First-principles data

crystal	symmetry	system	functional	near-Fermi-level density of states (DOS, window half-width ≈ 0.4 eV) [states/eV per atom]
HfMoN	P4/nmm	substitutional selenium on the nitrogen site, on 1 of 8 sublattice sites	r²SCAN	0.365
C$_{2}$S$_{2}$Ti$_{3}$Zr	P3m1	neutral vacant titanium site (site 3 of 3), 32-atom simulation cell	rev-vdW-DF2	0.334